Calculated properties

crystal	symmetry	functional	result
AlHfIrMg	F$\bar{4}$3m	HSE06	shear modulus (Hill average) 59.13 GPa; Young's modulus (Hill average) 156.2 GPa; elastic constant C11 173.5 GPa; elastic constant C12 131.4 GPa; elastic constant C44 114.4 GPa; Poisson's ratio (Hill average) 0.321
Al$_2$AsGa$_2$P$_2$Sb	Pmm2	GFN1-xTB (tight binding)	shear modulus (Hill average) 30.89 GPa; Young's modulus (Hill average) 80.32 GPa; highest zone-centre vibration of the computed cell 393.1 cm⁻¹; energy of mixing from Ga4P2AsSb and Al4P2AsSb in the Pmm2 structure -38.40 meV/atom; Poisson's ratio (Hill average) 0.300; Vickers hardness (empirical estimate) 4.664 GPa